According to HSE12s, LaAl<sub>4</sub> in Immm has a density of electronic states g(E) within roughly 0.4 eV on either side of the Fermi level of 0.416 states/eV per atom. At the LDA level, Co substituting for Rh (5-fold site) in HfRh6Si4 in P-6m2 (1 in 18) (remark: doubtful: it includes the strain energy of another functional's geometry) shows a substitution energy E<sub>sub</sub> of 0.51 eV. At the PBEsol level, Ag<sub>Cu</sub><sup>0</sup> in GdAgCu<sub>4</sub> in F-43m (24-atom supercell, elemental reference states) shows a ΔE<sub>f</sub> of 0.28 eV. At the PBEsol level, Sc<sub>3</sub>Au<sub>2</sub>CuZn<sub>3</sub> in P-62m shows a B<sub>0</sub> of 108 GPa. At the HSE06 level, the (001) surface of Cu2HfS2Se in C2/m (13.3 Å film) shows a calculated lowest direct bandgap of 1.556 eV. At the HSE06 level, the (11-20) face of Ca<sub>3</sub>La<sub>2</sub> in R-3m (7.5 Å thick layer) shows a workfunction of 2.79 eV. According to LDA, a sheet of 1T-HfTe2 in P-3m1 (1 layer) (remark: doubtful) has a workfunction of 4.99 eV. At the MACE-MPA-0 (machine-learned potential) level, H<sub>i</sub><sup>0</sup> in Fe<sub>13</sub>Ga<sub>9</sub> in C2/m (44-atom supercell, Fe-rich conditions) shows a ΔE<sub>f</sub> of 0.42 eV. According to HSEsol+SOC, the (11-20) face of Cd<sub>2</sub>In<sub>2</sub>O<sub>5</sub> in R3m (3.5 Å thick layer) has a VBM depth below vacuum of 6.64 eV. At the PBEsol level, the (101) face of Hf<sub>5</sub>Ru<sub>4</sub>Co in P4/mmm (9.4 Å thick layer) shows a density of electronic states g(E) within roughly 0.2 eV on either side of the Fermi level of 0.483 states/eV per atom. According to PBEsol, the (100) surface of TbNi2Ge2 in I4/mmm (8.0 Å film) has a surface energy σ of 1.64 J m-2. At the HSE06 level, RbKCdSn in Amm2 shows a calculated VBM–CBM gap of 0.38 eV.